Simulation summary

1. bare a-Al₂O₃, surface Al atom (bonded to 5 O; 2.4 Å below the adsorbate-free surface's top heavy atom) beside reacted AlMe3 (split into C2H6Al (on Al and O) and CH3 (on Al)), at a coverage of 0.90/nm²: r²SCAN ΔSCF on r²SCAN+rVV10 geometries (remark: its lab check passed, but had no case like this; one small patch, and a learned potential made the glass; its calibration, in a metal, may not carry over; other products may be lower) Al 2p3/2 binding energy (referenced to the vacuum level of the adsorbate-free surface, calibrated to one measured line) 80.01 eV